Q: What does HISS give for H_i near the interface between amorphous Al2O3 and β-Ga2O3(-201) (0.2 Å into the β-Ga2O3 from interface 1, bonded to 1 O at charge +1, bonded to 3 Al at charge -1) (remark: one site in one model; the same calculation in HSE06 missed its lab check)?
A: The effective U for charge state 0 is -3.40 eV.

Task: estimate the LAK on r2SCAN geometries result for a Zn atom (with a share of the trapped electrons; neighbours O at 1.95, 1.99 and 1.99 Å; nearest metal Zn at 2.38 Å; 2.07 Å from the defect) at an O vacancy (charge 0; the missing O was bonded to 5 Zn; nearest metals Zn at 1.9 Å, Zn at 2.0 Å, Zn at 2.1 Å, Zn at 2.4 Å and Zn at 2.6 Å) in amorphous Ga-Zn oxide (Ga:Zn = 1:5) (remark: such values missed their lab check; a learned potential made the glass).
Answer: ⁶⁷Zn quadrupolar coupling constant C_Q -14.9 MHz and asymmetry η_Q of the quadrupole coupling tensor 0.79

Q: What does r²SCAN give for a substitutional Hf impurity at the Y site in cubic Y2O3 in Ia-3 (charge state -1, at the Y site coordinated by 6 O at 2.25–2.33 Å)?
A: The average Bader charge of 3 Y atoms 3.5 Å from the defect center (higher-valued of 2 types at that distance) is 2.20 e, the Bader effective charge of an individual Y atom at a distance of 3.6 Å from the defect center is 2.11 e, the average Bader charge of 2 Y atoms 3.8 Å from the defect center is 2.21 e, the Bader effective charge of an individual O atom at a distance of 4.0 Å from the defect center is -1.47 e, the Bader effective charge of an individual O atom at a distance of 4.3 Å from the defect center is -1.46 e and the Bader effective charge of an individual Y atom at a distance of 4.4 Å from the defect center is 2.19 e.

Q: What does r²SCAN give for an In atom (with a share of the trapped electrons; neighbours O at 2.11, 2.12 and 2.23 Å; H at 1.80 Å; nearest metal In at 2.99 Å; 1.53 Å from the defect) at an O vacancy holding one H (charge -1; as H on metal; the missing O was bonded to 4 In; nearest metals In at 1.5 Å, In at 2.1 Å, In at 2.2 Å, In at 2.5 Å and Zn at 3.7 Å) in amorphous In-Ga-Zn oxide (In:Ga:Zn = 5:1:6) (remark: not checked against measurements; a learned potential made the glass; it may ionize in a larger cell; metals trap two of the electrons, and in HSE06 such forms are almost never as stable as charge +1; without the cell's charged background, about 0.2 eV higher per unit of positive charge; with the core hole its sign may differ)?
A: The In 1s binding energy shift in the initial-state approximation, relative to the In mean in the pristine film is 0.21 eV and the initial-state ΔBE(In 1s) vs. the same atom without the defect is 0.19 eV.

Q: What does r2SCAN-D4/SMD//B3LYP-D4 with no outer waters give for the formation of [Sn(H3SiO4)2(H2O)2] and 2 H2O from [Sn(H3SiO4)(H2O)4]⁺ and H3SiO4⁻ in aqueous solution (ligand, in any protonation state: silicate) (remark: the same calculation in ωB97M-V/SMD missed its lab check; the method's mean absolute error on like measurements is 10.1 log units)?
A: The log10 K_assoc at T = 25 °C is 16.0.

Q: What does PBEsol on HSE06 geometries give for Al on Ti's site next to interstitial H in rutile TiO2 in P42/mnm (charge +1, spin 1/2, about C1 symmetry, nucleus: O with 2 Ti at 1.86 to 2.06 Å and 1 Al at 1.90 Å, 2.66 Å from the atom with the most spin)?
A: The a_iso(¹⁷O) is -4.16 MHz, the A_dip(¹⁷O) (A∥ = A_iso + 2A_dip) is -6.40 MHz, the C_Q(¹⁷O) is -1.59 MHz and the Voronoi atomic spin population ρ is 0.040 electrons.

Q: What does ωB97X-D3(BJ) give for the transition state of the gas-phase oxidative addition Rh(Me-amd)(CO)2 + HI → RhH(Me-amd)I(CO)2 (singlet path; Me-amd: N,N'-dimethylacetamidinate)?
A: The magnitude of the imaginary vibrational frequency is 191 cm⁻¹ and the net Hirshfeld charge on the first reactant moiety is 0.20 e.

Task: estimate the PBEsol on HSE06 geometries result for the Al-N pair (Al_Si–N_O) in ZrSiO4 in I41/amd (charge +3, spin 1/2, about C1 symmetry, nucleus: O with 1 Si at 1.63 Å and 2 Zr at 2.12 to 2.34 Å, 2.86 Å from the atom with the most spin).
Answer: a_iso(¹⁷O) -4.33 MHz, A_dip(¹⁷O) (A∥ = A_iso + 2A_dip) -2.05 MHz, C_Q(¹⁷O) -2.68 MHz and Voronoi atomic spin population ρ 0.013 electrons

Q: What does DD-r2SCAN give for a substitutional Pt impurity at the Ge site in tetragonal GeO2 (N↑ − N↓ equivalent to 1 μB at q = +1 and 0 μB at q = 0) (remark: such values missed their lab check)?
A: The reorganisation energy λ for q = +1, starting at the q = 0 equilibrium geometry is 0.72 eV, the dimensionless Huang–Rhys coupling constant S for the defect relaxing in charge state +1 from its charge 0 geometry is 9.5, the energy of the effective phonon mode at charge +1, 1D configuration coordinate for the +1/0 transition is 68 meV, the reorganisation energy λ for q = 0, starting at the q = +1 equilibrium geometry is 0.77 eV, the dimensionless Huang–Rhys coupling constant S for the defect relaxing in charge state 0 from its charge +1 geometry is 9.8 and the energy of the effective phonon mode at charge 0, 1D configuration coordinate for the +1/0 transition is 71 meV.

Task: estimate the RPBE ΔSCF on r2SCAN+rVV10 geometries result for a C atom (in CH3; bonded to 3 H, and to Si and Co of the surface) of reacted InMe3 (split into CH3In (on Co and Si), CH3 (on Co and Si) and CH3 (on Si)) on bare CoSi2(111) slab whose topmost trilayer is Si–Co–Si (adsorbed at a surface density of 0.91 × 10¹⁴ per cm²) (remark: not checked against measurements; other products may be lower).
Answer: ΔBE(C 1s) vs. C bonded to 3 H and In in InMe3(g) (adsorbate-free surface work function added) -0.34 eV

Task: estimate the r2SCAN molecular dynamics result for one impact of a neutral 25 eV Br atom on structurally rearranged model of a-Si3N4 with F and NH species (polar angle 0°, aim 0.1 Å from highest Si, trajectory clearing F at 0.6 Å above the top by 0.69 Å and Si at 0.8 Å below the top by 0.10 Å, T_slab = 0 K, depth origin at the host's highest atom, positive downward) (remark: one trajectory, not a mean; a learned potential made the glass).
Answer: distance from the projectile to the nearest atom at 1.2 fs 3.40 angstrom, distance from the projectile to the nearest atom at 9.3 fs 2.78 angstrom, distance from the projectile to the nearest atom at 17.4 fs 2.18 angstrom, distance from the projectile to the nearest atom at 25.5 fs 1.71 angstrom, distance from the projectile to the nearest atom at 29.2 fs 1.65 angstrom and distance from the projectile to the nearest atom at 35.3 fs 1.83 angstrom

Task: estimate the r2SCAN on r2SCAN+rVV10 geometries result for a Si atom (in C3H9Si; bonded to 3 C, and to O of the surface) of reacted SiMe3Cl (split into C3H10OSi (with OH from the slab, with no bond to the surface) and Cl (on Ga)) on GaN(0001), with OH on three in four of the top Ga atoms and H2O on the rest (coverage 0.95 per nm²) (remark: the slab has an unscreened polarization field; the surface is metastable, as it has a lower form; other products may be lower).
Answer: Bader charge on Si in the ground state 2.90 e, Bader charge of Si with the core hole (hole charge included) 2.19 e and Bader electron gain ΔN of the adsorbate in response to core ionization (overestimates the transferred charge) 0.24

Task: estimate the HSE06 result for tetragonal P42/nmc Hf0.5Zr0.5O2 with Tb substituting 6.25% of the cation sites and charge-compensating vacancies on 1.56% of the O sites (relaxed lattice parameters and positions (zero stress), one Hf15Zr15Tb2O63 SQS, no configurational averaging) (remark: not checked against measurements).
Answer: mean high-frequency relative permittivity 4.56

Q: What does RPBE//r2SCAN+rVV10 give for the etch reaction CuCl2(s) + iPrOH(g) → CuCl(OiPr)(g) + HCl(g) of CuCl2 in its bulk form in C2/m (remark: only r2SCAN+rVV10 has a lab check's verdict)?
A: The net reaction energy per atom removed is 1.07 eV.

Q: What does HISS give for the C-F pair (C_O–F_O) in alpha-quartz SiO2 (N↑ − N↓ equivalent to 0 μB at q = +3 and 1 μB at q = +2) (remark: one charge is never the lowest (negative U); the pair isn't bound at some charges; an unsure charge correction; such values missed their lab check)?
A: The emission linewidth at 0 K for electron capture by the +3 charge state is 0.79 eV.

Q: What does r2SCAN on r2SCAN+rVV10 geometries give for a surface O atom (bonded to 2 Ga, and to Sn of the adsorbate; 1.6 Å below the adsorbate-free surface's top heavy atom) beside the adsorbed product of the step O-SnBr3* + H2O → O-SnBr2(OH)* + HBr (earlier: SnBr4 binds at O-H and loses Br as HBr) on non-crystalline InGaZnO4 carrying 6.9 OH per nm² of surface (adsorbed at a surface density of 0.86 × 10¹⁴ per cm²) (remark: one small patch, and a learned potential made the glass; the surface is metastable, as it has a lower form; the product may have lower forms)?
A: The Bader charge on O in the ground state is -1.29 e and the Bader charge of O with the core hole (hole charge included) is -0.79 e.

Task: estimate the r²SCAN result for interstitial helium at the basal 90° Shockley partial with an silicon core in SiC in P63mc (4H polytype, Burgers vector 1/3⟨1-100⟩, line along ⟨11-20⟩, glide plane (0001), core structure: glide set, with the single-period reconstruction, one defect per 12.3 Å of line) (remark: this method missed its lab check in Si; the clean core has a lower form, which was corrected for).
Answer: dislocation binding energy of the defect with charge 0, positive if attractive 0.61 eV

Q: What does DD-PBE0 + transition-state theory with r2SCAN prefactors give for interstitial H in amorphous In-W oxide (In:W = 5:1) (165-atom sample no. 2) (remark: a learned potential made the glass; the activation energy is too high, to judge by measurements on In-Ga-Zn oxides)?
A: The E_a(D) of the defect (q = +1, 100–400 °C) is 1.66 eV and the lg(D_0 / cm² s⁻¹), charge state +1, Arrhenius fit over 100–400 °C is -1.1.

Q: What does GGA-PBEsol give for Ba,W co-doped antipolar orthorhombic Pbca Hf0.5Zr0.5O2 with 3.12% Ba and 3.12% W on the cation sites (relaxed lattice parameters and positions (zero stress), one Hf15Zr15BaWO64 SQS, no configurational averaging) (remark: not checked against measurements)?
A: The energy relative to the polar orthorhombic Pca2_1 phase is -16.8 meV per formula unit.

Q: What does HSE06 give for a substitutional Ni impurity at the Zr site in monoclinic ZrO2 (N↑ − N↓ equivalent to 1 μB at q = -1 and 2 μB at q = -2) (remark: such values missed their lab check)?
A: The reorganisation energy λ for q = -1, starting at the q = -2 equilibrium geometry is 1.05 eV, the dimensionless Huang–Rhys coupling constant S for the defect relaxing in charge state -1 from its charge -2 geometry is 21, the energy of the effective phonon mode at charge -1, 1D configuration coordinate for the -1/-2 transition is 43 meV, the reorganisation energy λ for q = -2, starting at the q = -1 equilibrium geometry is 1.27 eV, the dimensionless Huang–Rhys coupling constant S for the defect relaxing in charge state -2 from its charge -1 geometry is 28 and the energy of the effective phonon mode at charge -2, 1D configuration coordinate for the -1/-2 transition is 40 meV.

Q: What does PW6B95-D3(BJ)//ωB97X-D3(BJ) give for the W(CH3)4Cl2···Al(CH3)2Cl product complex formed by gas-phase ligand exchange between W(CH3)3Cl3 and Al(CH3)3 (singlet spin state) (remark: not checked against measurements)?
A: The enthalpy change from the free reactants at 298 K is -136.4 kJ mol⁻¹.

Q: What does HSE06 on r2SCAN geometries give for a Ga atom (bonded to 4 O; to 5 O without the defect; 3.89 Å from the defect) at an O vacancy with one H 2.7 Å away (charge -1; as H on metal; the missing O was bonded to 2 In and 1 Ga; the metals nearest to the vacant site are In at 1.5 Å, Ga at 1.7 Å, In at 2.9 Å, Zn at 3.2 Å and In at 3.3 Å) in amorphous In-Ga-Zn oxide (In:Ga:Zn = 3:1:1) (remark: such values missed their lab check; a learned potential made the glass; metals trap two of the electrons, and in HSE06 such forms are almost never as stable as charge +1; includes a lasting rearrangement of the glass)?
A: The ⁷¹Ga NMR quadrupolar coupling parameter C_Q is -28.8 MHz.

Task: estimate the PBEsol on HSE06 geometries result for the Lu-Sn pair (Lu_Hf–Sn_Hf) in baddeleyite-type HfO2 (charge 0, spin 1/2, about C1 symmetry, nucleus: O with 3 Hf at 2.04 to 2.13 Å, 2.79 Å from the atom with the most spin).
Answer: a_iso(¹⁷O) -1.61 MHz, A_dip(¹⁷O) (A∥ = A_iso + 2A_dip) -5.03 MHz, C_Q(¹⁷O) 0.61 MHz and Voronoi atomic spin population ρ 0.030 electrons

Task: estimate the PBEsol on HSE06 geometries result for the W-Y pair (W_Hf–Y_Hf) in ordered Hf0.5Zr0.5O2 in Pc (polar orthorhombic phase, Hf and Zr in alternate (001) planes, charge -1, spin 1, about C1 symmetry, nucleus: W with 7 O at 2.03 to 2.29 Å, part of the defect and with the most spin) (remark: transition-metal guests' couplings missed their lab check; much of the isotropic part may be the PAW potential's error; the PAW potential made test molecules' isotropic parts too large; the orbital term is left out, and may be large; the isotropic part lacks core polarization).
Answer: isotropic hyperfine parameter a for ¹⁸³W -111 MHz

Task: estimate the r²SCAN result for F-for-O substitution in amorphous HfO2 and amorphous SiO2 sandwiched between TiN(001) electrodes with 1.7 extra O per nm² (9.0 Å from the electrode's outer plane at interface 2 (with the amorphous SiO2) and 1.8 Å from the boundary between the oxides, in the amorphous SiO2, at a site bonded to 2 Si, 8.6×10¹³ per cm²) (remark: one site in one model).
Answer: formal charge state of the defect at the electrode's E_F 1 e, Bader electrons gained by the electrode from the defect 0.44, q_B(F), the net Bader charge -0.88 e and nearest-neighbour distance of the F atom (F–Si) 1.640 angstrom

Task: estimate the optB88-vdW on rev-vdW-DF2 geometries result for an ordered monolayer of the alcohol C12H26O (R-OH → RO* + ½ H2, R = dodecyl) on bare Au(111) (5.49 molecules per nm², 2 per cell) (remark: not checked against measurements; noisy by about 0.05 eV; without the herringbone reconstruction).
Answer: work function of the surface without the monolayer 5.49 eV

Task: estimate the r2SCAN+rVV10//rev-vdW-DF2 result for the reaction Ni(CH2CHCH2)2(g) + 3 SiH3Cl(g) → NiSi2(s) + SiCl3CH2CHCH2(g) + CH3CHCH2(g) + 4 H2(g) (remark: this method missed its lab check, putting depositions too far uphill).
Answer: electronic energy change of the reaction, ΔE -3.30 eV, reaction free energy at 200 °C with each gas at 1 bar -4.26 eV, reaction free energy at 300 °C with each gas at 1 bar -4.45 eV and reaction free energy at 400 °C with each gas at 1 bar -4.65 eV

Q: What does r2SCAN molecular dynamics give for a recoiling In atom in InP in F-43m (bonded to 4 P, 144-atom cell at 0 K, kicked along [0.27 -0.77 1], 48° from pointing at a bonded neighbour, on a line that passes 1.0 Å from the In atom 4.0 Å ahead)?
A: The peak kinetic energy of the most energetic secondary recoil for a primary recoil of 6.91 eV is 0.8 eV, the peak kinetic energy of the most energetic secondary recoil for a primary recoil of 8.29 eV is 1.1 eV, the peak kinetic energy of the most energetic secondary recoil for a primary recoil of 9.95 eV is 1.4 eV, the peak kinetic energy of the most energetic secondary recoil for a primary recoil of 11.9 eV is 1.8 eV, the peak kinetic energy of the most energetic secondary recoil for a primary recoil of 14.3 eV is 2.2 eV and the peak kinetic energy of the most energetic secondary recoil for a primary recoil of 15.7 eV is 2.5 eV.

Task: estimate the HSE06 result for a nitrogen dangling bond with two Si neighbours and one Ga neighbour plus an added F atom, near the interface of Si3N4 grown on the polar faces of Al0.25Ga0.75N (1.1 Å into amorphous Si3N4 from interface 1 (metal-polar Al0.25Ga0.75N(0001)/Si3N4)) (remark: one site in one model; the site was built around H, so may be tight; a lower structure may be missing; the passivant doesn't stay bonded at the defect; the defect moves or rebonds away from this site; not checked against measurements).
Answer: energy of reaction for passivation, with the atomic chemical potential fixed by F2 molecules and E_F at the centre of the Al0.25Ga0.75N band gap (negative if energy is released) -0.37 eV and ΔE_pass for HF → 1/2 H2 passivation (exothermic < 0), E_F at midgap of Al0.25Ga0.75N 2.54 eV

Task: estimate the r²SCAN result for the lithium fluoride LiF in Fm-3m (under uniaxial tension along [111], all other stress components relaxed) (remark: on a k-mesh that may miss the band edges).
Answer: calculated bandgap under a tensile strain of 0% 10.31 eV, calculated bandgap under a tensile strain of 1% 10.23 eV, calculated bandgap under a tensile strain of 2.5% 10.09 eV, calculated bandgap under a tensile strain of 5% 9.84 eV, calculated bandgap under a tensile strain of 7.5% 9.59 eV and calculated bandgap under a tensile strain of 10% 9.33 eV

Q: What does GGA-PBEsol give for an α-In2Se3-type monolayer of Ga2S2Se (S-Ga-S-Ga-Se from the bottom) (the polar form is the one with its fourfold metal below, in a form with sixfold metals and the middle anion centred (AbCaB), on its own relaxed lattice) (remark: not checked against measurements)?
A: The ΔE relative to the polar phase is 370.39 meV per 5-atom cell.

Q: What does DD-r2SCAN give for C on O's site in α-Al2O3 in R-3c (net spin 1 μB at charge +1 and 2 μB at charge 0) (remark: one charge is never the lowest (negative U))?
A: The ε(+1/0) − E_v is 3.70 eV and the E_c − ε(+1/0) is 6.45 eV.